DFT results

compound, symmetry, system, functional, result
TiCuAl2, Fm-3m, -, PBEsol+SOC, electronic density of states near the Fermi level (within about 0.2 eV) 0.856 states/eV per atom
Hf6N2O, P-31m, -, AM05, electronic density of states near the Fermi level (within about 0.2 eV) 0.667 states/eV per atom
cubic Laves phase TaCr2, -, [111] axis strained uniaxially by -2%, LAK, electronic density of states near the Fermi level (within about 0.2 eV) 0.783 states/eV per atom; strain energy E_s 4.728 meV atom⁻¹; uniaxial stress (tension positive) -5.280 GPa
CdZrZn2, P4/mmm, -, DFT (PBEsol), electronic density of states near the Fermi level (within about 0.2 eV) 0.448 states/eV per atom; average Fermi velocity 6.191 10⁵ m/s; shear modulus (VRH average) 39.80 GPa; modulus of elasticity (Hill average) 104.7 GPa; stiffness matrix element C11 127.2 GPa; stiffness matrix element C12 78.10 GPa